Computed values

Calculations on the attack of NH2OH through O that cleaves the Si-N bond of Si(NH2)2(OH)-NHSiH3 (cluster model of Si3N4) in water (associative attack at 1 molar etchant, with 3 more water molecules included explicitly) with r2SCAN-D4/SMD//B3LYP-D4 (remark: this method missed its lab check; no saddle was found, so a constrained structure stands in for it) yield a Gibbs free energy of TS4 (Si–N cleavage and H transfer) relative to the separated reactants at 25 °C of 38.8 kJ/mol. With PBE0-D3(BJ)/SMD//B3LYP-D4, we obtain for the cleavage of the Zr–O bond by H3PO4 in water for the Zr(OH)3-OZr(OH)3 cluster model of ZrO2 (explicit solvation +1 H₂O, etchant 1 mol·L⁻¹, initial binding of the incoming group at the metal) (remark: this method missed its lab check; includes the metal's uptake of water; the metal may hold too few waters; forms with a further bridge, which can be much lower, were left out) a G(TS4) − G(separated reactants) for Zr-O cleavage at 25 °C of -53.8 kJ/mol and a relative free energy of the product complex (PC) at 25 °C, with the sum of the isolated reactants set to zero of -63.6 kJ/mol.